Calculations on Bi2PtO2Br4 (space group Pnnm) with r2SCAN+rVV10 yield an atomic volume of 23 Å^3/atom.